Simulation summary

Formula	Symmetry	System	Functional	Result
hexagonal GaN	-	substitutional arsenic on the nitrogen site, charge +1, spin 1/2, about C1 symmetry, nucleus: Ga with 3 N at 1.91 to 1.93 Å and 1 As at 2.31 Å, 2.31 Å from the atom with the most spin	DD-PBE0 on HSE06 geometries	quadrupole coupling eQVzz/h of ⁶⁹Ga 27.5 MHz; net spin on the atom (in its Voronoi cell) 0.029 electrons
beta-Ga2O3	C2/m	Na on Ga's site, charge -1, spin 1/2, on the Ga site with 6 O at a mean 2.00 Å, about C1 symmetry, nucleus: Ga with 6 O at 1.94 to 2.07 Å, 4.45 Å from the atom with the most spin	DFT-HSE06	quadrupole coupling eQVzz/h of ⁶⁹Ga 12.2 MHz; field-gradient asymmetry η 0.30; net spin on the atom (in its Voronoi cell) 0.001 electrons; net d spin on the atom (in its PAW sphere) 0.001 electrons
ZnGaInO4	No. 10	complex of a missing indium atom and a gallium-on-zinc antisite, Ga and Zn ordered in rows, charge -1, spin 1/2, on the In site with 6 O at a mean 2.19 Å, about Cs symmetry, nucleus: Ga with 5 O at 1.85 to 2.17 Å, 4.63 Å from the atom with the most spin, mean of 2 alike	DD-PBE0 on HSE06 geometries	quadrupole coupling eQVzz/h of ⁶⁹Ga -15.4 MHz; net spin on the atom (in its Voronoi cell) 0.000 electrons